DFT results

- Y₈Ga₃Te₄Se (R3̄m, No. 166): r2SCAN+rVV10 volume 27.2 Å³/atom